Computed values

Calculations on MgMnNi4Au2N2 (I4/mmm) (under biaxial strain of -1% in the (100) plane) with DFT (PBEsol) (remark: not the ground state) yield a cell volume per atom of 11.4 Å3/atom.